Formula	Symmetry	Functional	Remark	E_form [eV atom⁻¹]
CeCs2I6	Fm-3m	HSE06	doubtful: it includes the strain energy of another functional's geometry	-1.6
V2Pb2SrO8	R-3m	GGA-PBEsol	-	-2.3